When lattice diffusion of W in W is calculated with GGA-PBEsol (remark: the same calculation in r2SCAN missed its lab check), the vacancy formation energy of W is 3.39 eV and the W self-interstitial formation energy is 10.66 eV.
We ran r2SCAN+rVV10 on SiH3(NMe2) adsorbed on α-cristobalite SiO2(101) with 4.9 Cl per nm² (undissociated, 0.61 molecules/nm²) and found that its shortest nonbonded Si···Cl distance between adsorbate Si and surface Cl is 3.60 angstrom.
When the sixth intermediate in the aqueous oxidation of the Cd-Te bond of Cd(OH)(H2O)2-TeH (a cluster model of CdTe) by H2O2 (3 further explicit waters, etchant at 1 mol/L, multistep oxidation; at this point: with the bond whole and a new group other than water on the metal after the oxidant has split) is calculated with ωB97M-V/SMD//B3LYP-D4, the Cd–Te(leaving group) Wiberg bond index is 0.32, the intrinsic atomic orbital (IAO) charge on the Cd center is 1.46 e and the intrinsic atomic orbital (IAO) charge of the departing tellurium is 0.63 e.
We ran PBEsol on HSE06 geometries on a Mg–N defect pair (Mg_C–N_C) in cubic diamond (C) (charge 0, spin 1/2, about Cs symmetry, nucleus: C with 3 C at 1.48 to 1.49 Å and 1 Mg at 1.87 Å, with the most spin) (remark: not a gapped ground state in this method) and found that its isotropic ¹³C hyperfine coupling constant is 31.0 MHz, its b(¹³C) (where A∥ = a + 2b) is 40.4 MHz and its N↑ − N↓ in the atom's Voronoi cell is 0.326 electrons.
When vanadium (V, which isn't a vacancy) on Si's site next to a vacancy of C in 4H-SiC (space group P63mc) (4H polytype, charge +1, spin 1, on the hexagonal site of C and the hexagonal site of Si, about C3v symmetry, nucleus: Si with 4 C at 1.88 to 1.89 Å, 3.28 Å from the atom with the most spin, mean of 3 alike) is calculated with DD-PBE0 on HSE06 geometries (remark: the isotropic part lacks core polarization), the ²⁹Si a_iso is -8.82 MHz and the anisotropic part b of the silicon-29 hyperfine interaction (where A∥ = a + 2b) is -0.73 MHz.
We ran HSE on interstitial H near the interface of nitrided SiO2 on Si0.75Ge0.25(110) strained to Si (0.5 Å deep in the amorphous SiO2 measured from interface #1, number of bonds: 1 to N for charge +1 e, 1 to Si for charge -1 e) (remark: one site in one model; a metastable level; the H stays a proton, with its electrons on the stack's own atoms; this method missed its lab check) and found that its ε(0/-1) − E_VBM, Si0.75Ge0.25 is 0.66 eV, its Ec − E(0/-1), Si0.75Ge0.25 is 0.23 eV, its thermodynamic transition level ε(0/-1) relative to the valence band maximum of amorphous SiO2 is 4.44 eV and its EC − Et (0/-1, a-SiO2) is 3.03 eV.
When interstitial Ru in amorphous MgAl2O4 (charge -1, Fermi level at the gap centre, ⟨lowest-energy site⟩ averaged over the simulation cells) is calculated with r2SCAN+rVV10 on r2SCAN geometries (remark: not checked against measurements; a learned potential made the glass), the solution energy with respect to elemental bulk Ru is 5.82 eV and the E_sol (ref. free Ru atom) is -0.85 eV.
When I trapped at a vacancy of N in TaN (space group P-6m2) (I next to 6 Ta and 8 N) is calculated with r²SCAN, the I Bader charge is -0.65 e and the V_Bader(I) is 17.6 Å3.
We ran G0W0@ωB97X-D3(BJ)//ωB97X-D3(BJ) on gaseous MgCl(OSiMe3) (name: chloro(trimethylsiloxo)magnesium) and found that its binding energy of the occupied level numbered 1 from the HOMO, degenerate sets counted once is 10.2 eV.
When an Al–vacancy defect pair (Al_Ga–Vac_Ga) in wurtzite GaN (charge -2, C1 symmetry, atom: the defect's Al, with 4 N as neighbours) is calculated with r²SCAN, the ωE (stiffest axis, all other atoms clamped) is 521 cm⁻¹, the middle principal Einstein frequency of the atom with the rest of the lattice held fixed is 452 cm⁻¹ and the Einstein wavenumber along the softest principal axis (all other atoms fixed) is 428 cm⁻¹.
When the nearest metal to an H on metal at an O vacancy holding one H (charge -1; with two electrons trapped on metals) in amorphous In-Ga oxide (In:Ga = 3:1) is calculated with HSE06 on r2SCAN geometries (remark: such values missed their lab check; a learned potential made the glass; most sites may ionize in a larger cell; some sites aren't minima in HSE06; some sites include a lasting rearrangement of the glass; most sites are probably less stable than at charge +1), the average magnitude of C_Q(⁷¹Ga) over 7 such Ga sites is 17.0 MHz, the smallest absolute ⁷¹Ga NQCC (C_Q) across 7 sites where that atom is Ga is 11.2 MHz, the greatest absolute value of e²qQ/h (C_Q) for ⁷¹Ga among 7 such sites occupied by gallium is 23.6 MHz and the 1σ spread in the absolute ⁷¹Ga quadrupole coupling constant C_Q across 7 sites where the atom is Ga is 4.1 MHz.
When Sn(CH3)4 + Si2H6 → SnH(CH3)3 + CH3SiH2SiH3 (gas-phase ligand exchange) is calculated with ωB97X-D3(BJ), the ΔrS(298 K, 1 bar) is 20.9 J/(mol K) and the ΔZPE of reaction is 1.2 kJ/mol.
We ran rev-vdW-DF2 on a bilayer of MoSSe (Se-Mo-S from the bottom) on MoSSe (S-Mo-Se from the bottom) in AbA AbA stacking (under -4% biaxial strain, stacking listed bottom to top, anions in uppercase) (remark: not checked against measurements; sensitive to the choice of valence shells) and found that its ΔE relative to AbA BcB stacking is 57.60 meV per unit cell and its d_int (distance between the layers' facing atomic planes) is 3.794 angstrom.
When a vacancy–H defect pair (Vac_In–H_i) in InGaZnO4 (space group P2/m, no. 10) (cation-ordered structure, In site coordinated by 6 O, average distance 2.19 Å, total magnetic moment 1 μB for q = +1 and 0 μB for q = 0) is calculated with HSE06 + one-dimensional multiphonon theory (remark: one charge is never the lowest (negative U); near or past the s-wave limit, so it only shows fast capture; such values missed their lab check badly, and real capture can be far faster), the hole capture cross-section σp at 300 K via direct multiphonon emission, defect charge q = 0 before capture is 4.2e-14 cm², the hole capture cross-section σp at 150 K via direct multiphonon emission, defect charge q = 0 before capture is 6.9e-14 cm², the hole capture cross-section σp at 450 K via direct multiphonon emission, defect charge q = 0 before capture is 3e-14 cm², the direct multiphonon rate coefficient for hole capture at T = 300 K into the defect with initial charge q = 0 is 3.4e-07 cm³/s and the Ea(σp) near 300 K, q = 0 before capture is -0.02 eV.
When Rh(CH2CHCH2)(CO)2 on the Si-terminated RhSi(011) surface (MnP type, axes b < a < c) with a precoverage of 12.6 H per nm² (supercell area of 1.58 nm²) is calculated with rev-vdW-DF2 (remark: the layer rearranges into a higher form than its reference, and a lower one may exist), the minimum adsorbate–surface Rh–Si distance is 2.52 angstrom, the shortest bond from adsorbate Rh to surface Rh is 2.77 angstrom, the minimum adsorbate–surface C–Si distance is 1.93 angstrom, the minimum adsorbate–surface C–Rh distance is 2.04 angstrom, the max. Rh-C bond length (adsorbate) is 2.33 angstrom and the max. C-C bond length (adsorbate) is 1.50 angstrom.
When a vacant O site near the interface of orthorhombic-phase HfO2(100) on amorphous SiO2 (3.0 Å inside o-HfO2 from interface #2, site with 4 Hf neighbours) is calculated with HISS (remark: one site in one model; a metastable level in HSE06; the defect moves or rebonds away from this site; a nearby site is lower; a lower state of another sort isn't counted; the same calculation in HSE06 missed its lab check), the trap level Et(+2/+1) referenced to EV of orthorhombic HfO2 is 5.31 eV.
We ran rev-vdW-DF2 on CH3N(CH3)CH2CH2NCH2/NiAl(100) (Al-terminated) and found that its vibrational zero-point energy change accompanying adsorption is 0.06 eV, its q_Bader(ads) is -1.76 e, its ΔΦ_ads at an area of 1.0 nm² per adsorbate is -1.30 eV and its largest harmonic frequency of the adsorbed species is 3007 cm⁻¹.
We ran ωB97M-V/C-PCM//B3LYP-D4 on H3PO4-induced Si–N bond breaking in water at the Si(OH)-NH vertex of a Si4(NH)6 cage that represents silicon nitride and carries H at its remaining vertices (associative attack at 1 molar etchant, with 3 more water molecules included explicitly) (remark: this method missed its lab check) and found that its relative Gibbs energy of intermediate 1 (adduct, 25 °C, separated reactants = 0) is -22.2 kJ/mol, its ΔG(IM2) relative to isolated reactants (adduct, T = 25 °C) is -29.2 kJ/mol, its ΔG‡(TS2, H transfer) measured from the separated reactants at 25 °C is -24.8 kJ/mol and its Gibbs free energy of the third intermediate (adduct) relative to the separated reactants at 25 °C is -28.8 kJ/mol.
We ran r2SCAN+rVV10 on a surface O atom (bonded to 2 H and 3 Mg; donating an H bond to F, donating an H bond to O; 0.2 Å above the adsorbate-free surface's top heavy atom) beside intact adsorbed WF6 on MgO with a hydroxylated (111) face carrying bridging OH at an areal density of 13.1 nm⁻² (areal coverage of 1.09 per square nanometer) (remark: at best metastable, as a reacted form is lower; a bond of the surface opens) and found that its minimum bond distance r_min(O–H) is 0.98 angstrom, its maximum O–H bond length is 1.02 angstrom, its minimum bond distance r_min(O–Mg) is 2.14 angstrom, its maximum O–Mg bond length is 2.35 angstrom, its H···F hydrogen-bond length (as donor) is 1.44 angstrom and its H···O hydrogen-bond length (as donor) is 1.93 angstrom.
When an In atom (with a share of the trapped electrons; neighbours O at 2.10, 2.13, 2.18 and 2.47 Å; H at 2.29 Å; nearest metal In at 3.18 Å; 1.85 Å from the defect) at an O vacancy holding one H (charge -1; as H on metal; the missing O was bonded to 4 In; nearest metals In at 1.9 Å, In at 1.9 Å, In at 2.2 Å, In at 2.7 Å and In at 3.9 Å) in amorphous In-Ga-Zn oxide (In:Ga:Zn = 4:1:1) is calculated with LAK on r2SCAN geometries (remark: such values missed their lab check, which had only other elements; a learned potential made the glass; it may ionize in a larger cell; metals trap two of the electrons, and in HSE06 such forms are almost never as stable as charge +1), the ¹¹⁵In quadrupole coupling C_Q (eQV_zz/h) is 258 MHz and the EFG asymmetry parameter η is 0.06.
We ran harmonic transition-state theory on optB88-vdW//rev-vdW-DF2 on the step HCl* → Cl* + H* on the Si-terminated IrSi(011) surface, axes b < a < c, with a P precoverage of 10.2 nm⁻² (supercell area of 1.57 nm²) (remark: the same calculation in rev-vdW-DF2 missed its lab check on clean surfaces' barriers; the surface itself rearranges) and found that its log10 of the forward rate coefficient in s⁻¹ at 200 °C is 7.7, its log10 of the forward rate coefficient in s⁻¹ at 300 °C is 8.5, its log10 of the forward rate coefficient in s⁻¹ at 400 °C is 9.0 and its log10 of the probability of reaction per surface impingement from the gas at 300 °C is -3.5.
We ran RPBE//r2SCAN+rVV10 on the reaction Ti(NMe2)4 → Ti(NMe2)3* + NMe2* (dissociative adsorption) on adsorbate-free Ta(110) (1.23 nm² supercell) (remark: not checked against measurements) and found that its energy of the product at the best site found, relative to the separated reactants is -0.59 eV.
We ran transition-state theory on RPBE//r2SCAN+rVV10 on the reaction H* + H* → H2(g) (recombinative desorption) at two neighbouring top atoms (In-H and In-H) on H-covered InN(0001) (H on three top atoms in four, 1.30 nm² cell) (remark: r2SCAN+rVV10 missed its lab check on barriers) and found that its log10(k/s⁻¹) at 400 °C is 5.1, its log10(k/s⁻¹) at 550 °C is 6.6 and its log10(k/s⁻¹) at 700 °C is 7.6.
We ran HSE06 on r2SCAN geometries on an O atom (bonded to 1 In and 2 Ga at 1.84 to 2.15 Å) in amorphous mixed oxide of indium, gallium and zinc in the atomic proportions 3:2:1 (quenched structure 8, no defects) (remark: such values missed their lab check; a learned potential made the glass) and found that its C_Q (e²qQ/h) of ¹⁷O is 5.72 MHz.
We ran r²SCAN on Mo on Ge's site in rutile GeO2 (space group P42/mnm) (net spin 1 μB at charge +1 and 2 μB at charge 0) and found that its offset ΔQ of the potential energy curve minima for charge states +1 and 0 is 0.82 amu^½ Å and its maximum atomic displacement between charge states +1 and 0 is 0.05 angstrom.
When an O atom (bonded to 1 In and 2 Zn; 3.13 Å from the defect) at interstitial H (charge -1; as a hydroxyl; nearest metals Ga at 2.3 Å, In at 2.7 Å, In at 2.8 Å, In at 3.1 Å and Ga at 3.2 Å) in amorphous mixed oxide of indium, gallium and zinc in the atomic proportions 2:3:1 is calculated with HSE06 on r2SCAN geometries (remark: such values missed their lab check; a learned potential made the glass; it may ionize in a larger cell; metals trap two of the electrons, and in HSE06 such forms are almost never as stable as charge +1), the C_Q (e²qQ/h) of ¹⁷O is 4.51 MHz.
When a single Mg adatom on bare CoSi2(111), ending in a Si-Co-Si trilayer is calculated with rev-vdW-DF2 (remark: the same calculation in r2SCAN+rVV10 missed its lab check on metal adatoms), the Ead, free-atom reference (negative for exothermic adsorption) is -2.488 eV.
When the reactant-complex minimum on the gas-phase potential energy surface for the protolysis IrCl(CO)3 + HN(CH3)2 → Ir(N(CH3)2)(CO)3 + HCl (in the singlet electronic state) is calculated with ωB97M-V//ωB97X-D3(BJ) (remark: not checked against measurements), the enthalpy change from the free reactants at 298 K is -35.0 kJ/mol.
When the transition state of the gas-phase oxygen transfer Rh(hfac)(CO)2 + N2O → RhO(hfac)(CO)2 + N2 (triplet path; hfac: hexafluoroacetylacetonate) is calculated with ωB97X-D3(BJ), the d(N–O) of the breaking bond is 1.52 angstrom, the bond order (Mayer) of the N–O bond undergoing cleavage is 0.75, the interatomic distance R(Rh-O) of the incipient bond is 2.13 angstrom and the Mayer bond order of the incipient Rh···O bond is 0.71.
When a substitutional Ga impurity at the P site in zinc-blende InP (charge +3, spin 1/2, about Cs symmetry, nucleus: In with 3 P at 2.51 to 2.56 Å and 1 Ga at 2.78 Å, 2.78 Å from the atom with the most spin, mean of 2 alike) is calculated with PBEsol on HSE06 geometries (remark: this charge is never the stable one), the N↑ − N↓ in the atom's Voronoi cell is 0.121 electrons.
When an O atom (bonded to 2 In and 1 Ga; 2.70 Å from the defect) at an O vacancy holding one H (charge +1; as H on metal; the missing O was bonded to 1 In and 2 Ga; nearest metals Ga at 1.9 Å, In at 2.3 Å, Ga at 2.8 Å, In at 3.5 Å and In at 3.6 Å) in amorphous In-Ga oxide (In:Ga = 1:1) is calculated with r²SCAN (remark: such values missed their lab check; a learned potential made the glass), the C_Q (e²qQ/h) of ¹⁷O is 5.80 MHz and the EFG asymmetry parameter η is 0.66.
When La-doped monoclinic HfO2 (P21/c) with La on 6.25% of cation sites and charge-compensating vacancies on 1.56% of O sites (epitaxially strained to the (001) plane of the polar phase at -3% biaxial strain, in its own lowest-energy orientation, single Hf30La2O63 SQS) is calculated with r²SCAN (remark: not checked against measurements), the energy relative to the polar o-phase (Pca2_1) film is -22.2 meV per formula unit.